{"compound": "(10-17) Sc4Ba3O9 surface", "space_group": "#148", "method": "DFT-r2SCAN", "surface energy [J m⁻²]": 1.12}
{"compound": "FeMg3Ca4Si8O24", "space_group": "#1", "method": "r2SCAN+U", "formation enthalpy [eV per atom]": -3.19}
{"compound": "BeGeW2Te6", "space_group": "#8", "method": "r2SCAN+rVV10", "ρ_calc [g/cm3]": 7.81, "energy relative to competing phases [meV/atom]": 227, "cohesive energy per atom [eV per atom]": 3.92, "DOS at EF [per eV per atom]": 0.40}
{"compound": "Ac2NI3", "space_group": "P-1", "method": "vdW-DF-cx", "formation enthalpy [eV per atom]": -1.62}
{"compound": "NiFeB", "space_group": "#69", "method": "DFT-r2SCAN", "G-modulus [GPa]": 117, "Young's modulus (Y) [GPa]": 302}
{"compound": "GaCl2F", "space_group": "#2", "method": "r2SCAN+rVV10", "formation enthalpy [eV per atom]": -1.88}
{"compound": "CrBi2SbS6", "space_group": "#11", "method": "r2SCAN+rVV10", "computed minimum direct energy gap [eV]": 1.29}
{"compound": "MoFeY2O6", "space_group": "#14", "method": "r2SCAN+U", "net magnetic moment μ [μB per atom]": 0.20}